We ran DFT-HSE06 on a substitutional Zn impurity at the Al site (7-fold site) in Mg₂La₃Al₇ (No. 166) (1 in 28) and found that its ΔE_sub is 0.0 eV. We ran DFT-r2SCAN on a substitutional Hf impurity at the Zr site (site 1 of 2) in ordered Zr₀.₈Ti₀.₂C (No. 12) (1 in 12) and found that its ΔE_sub is -0.2 eV. We ran OFR2 on In substituting for Bi in Pt2BiSe3 (R-3m) (1 in 4) (remark: doubtful: it includes the strain energy of another functional's geometry) and found that its ΔE_sub is -0.6 eV. We ran DFT-PBEsol on a substitutional Mg impurity at the In site in PdIn (No. 221) (1 in 16) and found that its ΔE_sub is -0.8 eV.